First-principles data

[rev-vdW-DF2] solid W(C9H14Si)2 (C9H14Si has SMILES C[Si](C)(C)c1ccccc1), molecular crystal, sp. gr. P212121, primitive cell with 4 formula units, hypothetical packing borrowed from the Cr analogue (remark: this method missed its lab check on differences between like compounds; this functional's sublimation energies depend on the pseudopotentials): static sublimation energy (no vibrations) = 128.4 kJ/mol, sublimation enthalpy at 298 K (estimated as the static energy minus 2RT) = 123.5 kJ/mol, energy to separate the crystal into unrelaxed molecules = 134.3 kJ/mol, energy change of a free molecule on relaxing from its shape in the crystal = -5.9 kJ/mol
[PBEsol] Pd cluster of 4 atoms on β-Si3N4(10-10) carrying 4.5 NH2/nm² and 4.5 NH/nm², unreacted with the surface (remark: the same calculation in r2SCAN+rVV10 missed its lab check; the flat form isn't level): energy of the heaped or upright form less the flat-lying form = -0.13 eV
[HISS] rutile GeO2 (space group P42/mnm), Zn substituting for Ge (Zn_{Ge}), μ_tot(q = -1) = 1 μB, μ_tot(q = -2) = 0 μB (remark: such barriers missed their lab check, and real ones can be far lower): classical capture barrier from the configuration-coordinate curves (electron capture at charge -1) = 2.20 eV, classical capture barrier from the configuration-coordinate curves (hole capture at charge -2) = 0.10 eV, Marcus capture barrier (hole capture at charge -2) = 0.07 eV
[optB88-vdW//rev-vdW-DF2] Ni(N,N,N',N'-tetramethylethylenediamine)Cl2* + Al(C2H5)3* → Ni(N,N,N',N'-tetramethylethylenediamine)Cl* + Al(C2H5)3Cl* on Al-terminated NiAl(100), tmeda: tetramethylethylenediamine (remark: the same calculation in rev-vdW-DF2 missed its lab check; the barrier may be far too high, as the path may not begin at the reactant's lowest pose): activation barrier from the separately adsorbed reactants = 0.64 eV
[optB88-vdW//rev-vdW-DF2] SiCl3F* → SiCl3* + F* on Si/Ti-terminated Ti5Si3(0001) (remark: the same calculation in rev-vdW-DF2 missed its lab check; the program warned about an electronic state; the barrier may be too low, as DFT didn't follow the whole path): activation barrier from the adsorbed reactant = 0.35 eV, energy of the transition state relative to the gas-phase reactant = -2.02 eV
[r2SCAN+rVV10] 1L-ZrS2 on polar 1L-Al2Se3 (α-In2Se3 type), 1×1 top layer, 1×1 polar bottom layer strained to fit, its intrinsic dipole pointing to ZrS2 above its fourfold side (remark: not checked against measurements; rough, as the gap is nearly or fully closed): valence band offset (ZrS2's edge minus the polar layer's) = -1.521 eV, valence band edge of ZrS2 relative to the vacuum below the polar layer = -8.188 eV, conduction band offset (ZrS2's edge minus the polar layer's) = -1.920 eV, conduction band edge of ZrS2 relative to the vacuum below the polar layer = -6.666 eV
[PBEsol on r2SCAN geometries] interstitial Nb in a-SiN:H with 20 at.% H, charge state +4, EF at midgap, averaged over the lowest-energy site of each cell (remark: not checked against measurements; the glass is a bond-switching model; the guest binds to a flaw of the glass in some cells): solution energy (against bulk Nb) = 6.25 eV, solution energy (against a free Nb atom) = -1.46 eV
[r2SCAN] Mn atom at the [1-210]-axis symmetric tilt grain boundary on the (20-21) plane of hcp Ru, solute on the Ru site 1.3 Å away from the interface plane, boundary area of 0.72 nm² per solute atom (remark: this method missed its lab check): segregation energy from a substitutional site in bulk Ru (negative if bound) = -0.17 eV